Relaxed structures from a DFT study of thiophene adsorbed on Si(111), with one H on each top Si atom

They can include metastable forms and reference structures, such as a clean host or a free molecule. Learned potentials proposed many of the starting structures, and made any amorphous part.

A slab (C4H22SSi54), relaxed in r2SCAN+rVV10 with the first 27 atoms held:
81
Lattice="11.531 0 0 -5.7655 9.9862 0 0 0 31" pbc="T T F"
H 1.922 1.11 5
H 5.766 1.11 5
H 9.609 1.11 5
H 0 4.438 5
H 3.844 4.438 5
H 7.687 4.438 5
H -1.922 7.767 5
H 1.922 7.767 5
H 5.766 7.767 5
Si 1.922 1.11 6.496
Si 5.766 1.11 6.496
Si 9.609 1.11 6.496
Si 0 4.438 6.496
Si 3.844 4.438 6.496
Si 7.687 4.438 6.496
Si -1.922 7.767 6.496
Si 1.922 7.767 6.496
Si 5.766 7.767 6.496
Si 0 0 7.28
Si 3.844 0 7.28
Si 7.687 0 7.28
Si -1.922 3.329 7.28
Si 1.922 3.329 7.28
Si 5.766 3.329 7.28
Si -3.844 6.657 7.28
Si 0 6.657 7.28
Si 3.844 6.657 7.28
Si 3.845 0.001 9.624
Si 7.689 0 9.629
Si 11.529 -0.001 9.629
Si -1.922 3.329 9.629
Si 1.922 3.329 9.63
Si 5.767 3.33 9.63
Si 0 6.656 9.629
Si 3.846 6.657 9.632
Si 7.686 6.656 9.63
Si 0 2.218 10.417
Si 3.845 2.218 10.411
Si 7.688 2.218 10.416
Si -1.921 5.547 10.416
Si 1.924 5.548 10.418
Si 5.766 5.547 10.426
Si -3.84 8.878 10.405
Si 0 8.877 10.41
Si 3.843 8.876 10.422
Si 0.001 2.217 12.769
Si 3.844 2.216 12.76
Si 7.689 2.219 12.768
Si -1.922 5.547 12.768
Si 1.923 5.547 12.771
Si 5.768 5.55 12.782
Si -3.843 8.876 12.75
Si -0.003 8.877 12.759
Si 3.847 8.874 12.776
Si 1.924 1.104 13.524
Si 5.766 1.108 13.525
Si 9.61 1.108 13.533
Si 0.001 4.437 13.529
Si 3.845 4.431 13.528
Si 7.691 4.436 13.536
Si -1.924 7.769 13.523
Si 1.917 7.769 13.525
Si 5.776 7.773 13.53
H 1.928 1.098 15.021
H 5.763 1.105 15.021
H 9.611 1.113 15.03
H 0.001 4.438 15.026
H 3.832 4.395 15.023
H 7.704 4.429 15.031
H -1.927 7.774 15.02
H 1.881 7.779 15.02
H 5.823 7.812 15.016
H 3.132 6.265 16.7
C 4.005 6.817 17.011
H 3.3 8.854 17.152
S 5.489 6.008 17.261
C 4.121 8.159 17.255
C 5.431 8.527 17.65
C 6.284 7.457 17.698
H 5.734 9.538 17.883
H -4.2 7.445 17.957

A slab (C4H22SSi54), relaxed in r2SCAN+rVV10 with the first 27 atoms held:
81
Lattice="11.531 0 0 -5.7655 9.9862 0 0 0 31" pbc="T T F"
H 1.922 1.11 5
H 5.766 1.11 5
H 9.609 1.11 5
H 0 4.438 5
H 3.844 4.438 5
H 7.687 4.438 5
H -1.922 7.767 5
H 1.922 7.767 5
H 5.766 7.767 5
Si 1.922 1.11 6.496
Si 5.766 1.11 6.496
Si 9.609 1.11 6.496
Si 0 4.438 6.496
Si 3.844 4.438 6.496
Si 7.687 4.438 6.496
Si -1.922 7.767 6.496
Si 1.922 7.767 6.496
Si 5.766 7.767 6.496
Si 0 0 7.28
Si 3.844 0 7.28
Si 7.687 0 7.28
Si -1.922 3.329 7.28
Si 1.922 3.329 7.28
Si 5.766 3.329 7.28
Si -3.844 6.657 7.28
Si 0 6.657 7.28
Si 3.844 6.657 7.28
Si 0 -0.001 9.629
Si -1.922 3.329 9.629
Si 1.921 3.327 9.625
Si 5.767 3.329 9.629
Si -3.843 6.657 9.629
Si 0 6.66 9.63
Si 3.845 6.659 9.629
Si -1.92 9.985 9.629
Si 1.922 9.985 9.631
Si 0.001 2.218 10.413
Si 3.843 2.219 10.409
Si 7.689 2.218 10.417
Si -1.921 5.548 10.417
Si 1.923 5.545 10.406
Si 5.767 5.548 10.416
Si -3.842 8.876 10.416
Si 0.001 8.877 10.425
Si 3.846 8.877 10.42
Si 0.002 2.22 12.764
Si 3.842 2.222 12.757
Si 7.69 2.219 12.769
Si -1.919 5.548 12.769
Si 1.923 5.547 12.752
Si 5.767 5.548 12.768
Si -3.842 8.875 12.768
Si 0.005 8.876 12.781
Si 3.844 8.873 12.774
Si 1.925 1.109 13.525
Si 5.761 1.116 13.525
Si 9.614 1.109 13.528
Si 0.006 4.439 13.526
Si 3.842 4.439 13.523
Si 7.69 4.438 13.529
Si -1.92 7.766 13.534
Si 1.927 7.756 13.529
Si 5.769 7.766 13.533
H 1.929 1.113 15.021
H 9.631 1.124 15.024
H 5.736 1.151 15.018
H 0.012 4.44 15.022
H 3.836 4.436 15.02
H 7.69 4.436 15.026
H 1.934 7.704 15.015
H -1.93 7.761 15.03
H 5.776 7.763 15.029
H 7.595 0.775 16.794
H -0.409 9.386 16.98
C 1.723 9.724 17.068
C 0.575 8.985 17.174
S 3.103 8.786 17.439
C 0.827 7.645 17.561
H 0.057 6.897 17.696
C 2.16 7.393 17.741
H 2.634 6.467 18.027

A slab (C4H22SSi54), relaxed in r2SCAN+rVV10 with the first 27 atoms held:
81
Lattice="11.531 0 0 -5.7655 9.9862 0 0 0 31" pbc="T T F"
H 1.922 1.11 5
H 5.766 1.11 5
H 9.609 1.11 5
H 0 4.438 5
H 3.844 4.438 5
H 7.687 4.438 5
H -1.922 7.767 5
H 1.922 7.767 5
H 5.766 7.767 5
Si 1.922 1.11 6.496
Si 5.766 1.11 6.496
Si 9.609 1.11 6.496
Si 0 4.438 6.496
Si 3.844 4.438 6.496
Si 7.687 4.438 6.496
Si -1.922 7.767 6.496
Si 1.922 7.767 6.496
Si 5.766 7.767 6.496
Si 0 0 7.28
Si 3.844 0 7.28
Si 7.687 0 7.28
Si -1.922 3.329 7.28
Si 1.922 3.329 7.28
Si 5.766 3.329 7.28
Si -3.844 6.657 7.28
Si 0 6.657 7.28
Si 3.844 6.657 7.28
Si 0 0 9.629
Si 3.845 -0.001 9.627
Si 7.687 0 9.629
Si -1.922 3.328 9.63
Si 1.922 3.328 9.629
Si 5.766 3.331 9.632
Si -0.001 6.659 9.626
Si 3.846 6.656 9.631
Si 7.685 6.656 9.63
Si 0.001 2.219 10.417
Si 3.845 2.217 10.413
Si 7.687 2.219 10.418
Si -1.921 5.548 10.411
Si 1.92 5.549 10.409
Si 5.767 5.548 10.432
Si -3.842 8.876 10.412
Si 0.001 8.876 10.416
Si 3.844 8.876 10.415
Si 0.001 2.219 12.769
Si 3.845 2.219 12.762
Si 7.687 2.217 12.771
Si -1.919 5.547 12.761
Si 1.922 5.547 12.755
Si 5.762 5.546 12.791
Si -3.842 8.878 12.762
Si 0.002 8.876 12.767
Si 3.843 8.877 12.767
Si 1.926 1.11 13.527
Si 5.763 1.108 13.531
Si 9.61 1.109 13.53
Si 0.003 4.44 13.525
Si 3.833 4.433 13.529
Si 7.696 4.437 13.531
Si -1.921 7.766 13.524
Si 1.923 7.762 13.528
Si 5.768 7.774 13.53
H 1.928 1.107 15.024
H 5.76 1.099 15.027
H 9.611 1.106 15.027
H 0.006 4.445 15.022
H 3.775 4.414 15.015
H 7.737 4.431 15.026
H -1.926 7.763 15.021
H 1.923 7.757 15.025
H 5.776 7.812 15.025
H 6.423 5.964 16.733
C 5.523 5.45 17.029
S 5.532 3.754 17.241
H 4.06 7.032 17.198
C 4.284 5.977 17.28
C 3.339 4.988 17.648
C 3.877 3.73 17.671
H 3.392 2.797 17.907
H 2.303 5.195 17.882

A slab (C4H22SSi54), relaxed in r2SCAN+rVV10 with the first 27 atoms held:
81
Lattice="11.531 0 0 -5.7655 9.9862 0 0 0 31" pbc="T T F"
H 1.922 1.11 5
H 5.766 1.11 5
H 9.609 1.11 5
H 0 4.438 5
H 3.844 4.438 5
H 7.687 4.438 5
H -1.922 7.767 5
H 1.922 7.767 5
H 5.766 7.767 5
Si 1.922 1.11 6.496
Si 5.766 1.11 6.496
Si 9.609 1.11 6.496
Si 0 4.438 6.496
Si 3.844 4.438 6.496
Si 7.687 4.438 6.496
Si -1.922 7.767 6.496
Si 1.922 7.767 6.496
Si 5.766 7.767 6.496
Si 0 0 7.28
Si 3.844 0 7.28
Si 7.687 0 7.28
Si -1.922 3.329 7.28
Si 1.922 3.329 7.28
Si 5.766 3.329 7.28
Si -3.844 6.657 7.28
Si 0 6.657 7.28
Si 3.844 6.657 7.28
Si 0 0.001 9.629
Si 3.847 -0.001 9.626
Si 7.688 0.001 9.629
Si -1.921 3.328 9.629
Si 1.923 3.329 9.629
Si 5.767 3.332 9.631
Si 0 6.658 9.627
Si 3.846 6.656 9.631
Si 7.686 6.656 9.63
Si 0.001 2.219 10.417
Si 3.846 2.217 10.41
Si 7.688 2.219 10.417
Si -1.921 5.548 10.414
Si 1.921 5.549 10.412
Si 5.767 5.548 10.431
Si -3.84 8.877 10.409
Si 0.002 8.876 10.416
Si 3.844 8.876 10.416
Si 0.002 2.22 12.769
Si 3.846 2.22 12.758
Si 7.688 2.218 12.77
Si -1.919 5.547 12.764
Si 1.924 5.546 12.76
Si 5.763 5.547 12.791
Si -3.839 8.88 12.757
Si 0.004 8.877 12.768
Si 3.844 8.877 12.767
Si 1.928 1.11 13.525
Si 5.764 1.11 13.531
Si 9.611 1.11 13.53
Si 0.004 4.44 13.528
Si 3.837 4.432 13.53
Si 7.694 4.436 13.533
Si -1.92 7.767 13.524
Si 1.925 7.763 13.529
Si 5.773 7.777 13.526
H 1.932 1.106 15.021
H 5.761 1.108 15.026
H 9.611 1.107 15.026
H 0.006 4.442 15.024
H 3.788 4.401 15.016
H 7.724 4.427 15.029
H -1.927 7.766 15.021
H 1.922 7.761 15.026
H 5.791 7.821 15.019
H 6.42 6.005 16.753
C 5.472 5.578 17.038
H 4.117 7.26 16.992
C 4.262 6.204 17.172
S 5.352 3.91 17.391
C 3.231 5.314 17.565
C 3.678 4.031 17.723
H 2.202 5.608 17.719
H 3.117 3.155 18.008
